Calculated properties

Co3Ge [Fm-3m] | DFT (r2SCAN) | number of 3d electrons per cobalt atom in filled states 7.9 | cobalt 3d band centre (filled states only, Fermi level at zero) -2.58 eV | number of 4s electrons per germanium atom in filled states 1.4 | germanium 4s band centre (filled states only, Fermi level at zero) -10.28 eV | number of 4p electrons per germanium atom in filled states 3.3 | germanium 4p band centre (filled states only, Fermi level at zero) -4.95 eV
HgCa4Br8 [C2/m] | r2SCAN+rVV10 | energy separation ΔE to the next valence band 1.55 eV
SnAl3Sc4 [Pmm2] | DFT (r2SCAN) | resistivity–mean free path product along the worst axis 27.5 ×10⁻¹⁶ Ω m²
BaCa2MgSi2O8 [P-3] | DFT (r2SCAN) | bandgap pressure coefficient αP 64.1 meV/GPa | computed volumetric deformation potential of the energy gap -7.33 eV | computed volume deformation potential of the minimum direct band gap -7.39 eV | B 114 GPa
InRbCs2O3 [C2/m] | r2SCAN+rVV10 | average QTAIM atomic volume of Cs 34.0 Å³ | average QTAIM atomic volume of Rb 25.2 Å³ | average QTAIM atomic volume of In 16.0 Å³ | average QTAIM atomic volume of O 18.4 Å³
Fe3Tb2Si5 [P4/mnc] | DFT (r2SCAN) | avg. Bader charge (Tb) 1.48 e | avg. Bader charge (Fe) -0.39 e | avg. Bader charge (Si) -0.36 e
Sn2InSc [P4/mmm] | DFT (r2SCAN) | number of 5s electrons per tin atom in filled states 1.5 | tin 5s band centre (filled states only, Fermi level at zero) -7.17 eV | number of 5p electrons per tin atom in filled states 2.6 | tin 5p band centre (filled states only, Fermi level at zero) -3.47 eV
Y3IrSn3 [C2/m] | DFT (r2SCAN) | cell volume per atom 25.0 Å3/atom